Simulation summary

With RPBE//rev-vdW-DF2, we obtain for the reaction AlH2(Cp)* → AlH2* + (Cp)* on Al/Ru-terminated RuAl(110) (remark: this method puts whole depositions too far uphill; an adsorbate's ring lies on the surface, and has nearly left its metal) a reaction energy (each species adsorbed separately) of 0.05 eV. With r²SCAN+rVV10 on rescaled rev-vdW-DF2 geometries, we obtain for the TiN(100) surface with one Ti atom 4.2 Å below it replaced by Sn (remark: the same calculation in rev-vdW-DF2 missed its lab check on pure metals) a substitution energy (Sn taken from solid α-Sn, Ti returned to solid Ti) of 7.07 eV. Calculations on the reaction Ti(N(CH3)2)2Cl2* → Ti(CH3NCH2)(N(CH3)2)Cl2* + H* on Al-terminated γ-TiAl(110) precovered with 5.8 C2H5 per nm² (1.37 nm² cell) with harmonic transition-state theory on RPBE//rev-vdW-DF2 (remark: the surface itself rearranges; may include a further rebuilding of the surface; may be too fast, as any rise to the separated fragments isn't counted) yield a log10 of the reaction probability per collision from the gas (300 °C, if the layer doesn't block it) of -31.2. Calculations on an O dangling bond (backed by one Al) with added H near the interface of amorphous Al2O3 on monolayer MoS2 (distance from interface 2 into the amorphous Al2O3: 0.3 Å) with HSE06+D3(BJ) (remark: one site in one model; includes a wider rearrangement of the stack; a lower structure may be missing; a form with H as a separate proton is probably lower; not checked against measurements) yield a binding energy (positive if bound) relative to interstitial H 6.5 Å into the amorphous Al2O3 (Fermi level at the VBM of monolayer MoS2) of -1.05 eV. Calculations on a C atom (in a molecule with no bond to the surface; bonded to 3 H and O; one of 3 alike) of intact adsorbed SiMe(OMe)3 on (101)-oriented α-cristobalite SiO2 with a single-silanol surface concentration of 4.9 × 10¹⁴ cm⁻² (areal coverage of 0.61 per square nanometer) with r²SCAN ΔSCF on r²SCAN+rVV10 geometries (remark: not checked against measurements) yield a core-level C 1s binding-energy shift (relative to C bonded to 3 H and O in gaseous SiMe(OMe)3) of 0.36 eV, an initial-state part of the C 1s shift (relative to C bonded to 3 H and O in gaseous SiMe(OMe)3) of 1.11 eV and a final-state (screening) part of the C 1s shift (relative to C bonded to 3 H and O in gaseous SiMe(OMe)3) of -0.75 eV. Calculations on the reaction Si(CH3)3(N(C(CH3)(NCH(CH3)2))(CH(CH3)2))* → Si(CH3)2(N(C(CH3)(NCH(CH3)2))(CH(CH3)2))* + CH3* on Co(0001) with harmonic transition-state theory on RPBE//rev-vdW-DF2 (remark: the reactant is unbound in this method, so this means little) yield a log10 of the forward rate constant in s⁻¹ (200 °C) of -23.0, a log10 of the forward rate constant in s⁻¹ (300 °C) of -17.4 and a log10 of the forward rate constant in s⁻¹ (400 °C) of -13.5. With B3LYP-D4/C-PCM with 12 explicit outer waters, we obtain for [Fe(CH2N5)(OH)(H2O)4](aq) (octahedral, quintet, ligand bound by 1 ring N; ligand, in any protonation state: 5-aminotetrazolate) a mean bond length from Fe to the ligand's ring N of 2.157 Å, a mean bond length from Fe to hydroxide of 2.016 Å, a mean bond length from Fe to water of 2.262 Å, a number of hydrogen bonds donated to the outer waters of 7 and a number of hydrogen bonds accepted from the outer waters of 7. With r²SCAN molecular dynamics, we obtain for the recoil ejection of Al from the surface of hydroxylated alpha-Al2O3(0001) (15.3 bridging OH/nm²) (kick along the outward normal to the Al atom, which has 6 Al-O bonds to the surface and lies 1.76 Å below the highest atom, 1.37 nm² cell at 0 K, one trajectory after a recoil of 8.111 eV, the departing fragment being the kicked atoms with any ligands that hung on them, less any that have broken away) (remark: may be off, as the trajectory didn't conserve energy well) a rise of the departing fragment (at 7.47 fs) of 0.53 Å, a rise of the departing fragment (at 17.02 fs) of 1.03 Å, a rise of the departing fragment (at 30.7 fs) of 1.52 Å, a rise of the departing fragment (at 54.94 fs) of 2.02 Å, a rise of the departing fragment (at 96.93 fs) of 2.50 Å and a rise of the departing fragment (at 127.67 fs) of 3.01 Å. Calculations on gaseous V(SiMe3)Cl3⁻ (triplet, anion of: trichloro(trimethylsilyl)vanadium) with ωB97X-D3(BJ) yield a Hirshfeld charge on the V atom of 0.16 e, a Hirshfeld charge on the trimethylsilyl ligand of -0.24 e, a Hirshfeld charge on each Cl atom of -0.30 e, a Hirshfeld spin population on the V atom of 1.90, a Hirshfeld spin population on the trimethylsilyl ligand of -0.04 and a Hirshfeld spin population on each Cl atom of 0.05. Calculations on a W atom (in Cl4W; bonded to 4 Cl, and to 2 O of the surface) of reacted WCl5 (split into Cl4W (on Mo and O) and Cl (on Mo)) on Mo(110), with half a layer of O in threefold hollows (2×1) (coverage 0.89 per nm²) with PBEsol ΔSCF on r²SCAN+rVV10 geometries (remark: not checked against measurements; other products may be lower; about the mean of a spin-split line; less sure for a transition metal in a compound) yield a core-level W 4f7/2 binding-energy shift (relative to W bonded to 6 F in gaseous WF6, after adding the adsorbate-free surface's work function) of -7.23 eV. With DFT-r2SCAN, we obtain for a freestanding 1.42 nm (001) film of tetragonal Al3Os2 (I4/mmm) ([110] transport at 300 K, 10 atomic layers, two Al-terminated surfaces with an as-cut outer Al–Os interlayer distance of 1.26 Å) (remark: not checked against measurements) a ballistic conductance per width of 9.21 G₀/nm, a ballistic conductance per cross-sectional area of 0.504 ×10¹⁵ S/m², a ratio to the bulk's ballistic conductance per area of 0.903 and a ratio to the bulk's conductivity (at the same constant relaxation time) of 1.08. With r²SCAN+rVV10, we obtain for acetic acid adsorbed on β-Si3N4(10-10) with 4.5 NH2 and 4.5 NH per nm² (coverage 0.76 × 10¹⁴ cm⁻², molecular state) a net Bader charge on the adsorbate of -0.12 e and a vacuum level shift on adsorption of 0.11 eV. Calculations on hexagonal Ge3N4 (P63/m) (β-Si3N4 prototype, stretched along [10-10] with all other strains free to relax) with DFT-r2SCAN yield a true tensile stress (at 1% tensile strain) of 2.03 GPa, a true tensile stress (at 2.5% tensile strain) of 5.74 GPa, a true tensile stress (at 5% tensile strain) of 11.9 GPa, a true tensile stress (at 7.5% tensile strain) of 17.9 GPa, a true tensile stress (at 10% tensile strain) of 23.8 GPa and a true tensile stress (at 12.5% tensile strain) of 29.4 GPa. Calculations on Sr/Sn co-substituted GaN in the layered hexagonal phase, kept flat, with cation-site fractions of 4.17% and 4.17%, respectively (fully relaxed, single Ga44Sr2Sn2N48 SQS) with r²SCAN+rVV10 yield a volume per cation site of 23.10 Å³ and a c/a ratio of 1.411. With PBEsol at r²SCAN's lattice, we obtain for Be on In's site next to P on In's site in zinc-blende InP (F-43m) (charge +1, Cs symmetry, local vibrational mode: the highest of 14 found about its light atoms) (remark: further local modes may be missing; the cell may be too small) a harmonic wavenumber (64-site cell, one k-point) of 500 cm-1. With detailed balance with unit sticking on rev-vdW-DF2, we obtain for CH3C(CH2)NH2(ads) on the mixed Ni–Si termination of NiSi(010) (unit cell edges b < a < c) (remark: this method missed its lab check on binding energies) a log10 of the desorption rate constant in s⁻¹ (200 °C) of -5.6, a log10 of the desorption rate constant in s⁻¹ (300 °C) of -1.3 and a log10 of the desorption rate constant in s⁻¹ (400 °C) of 1.7.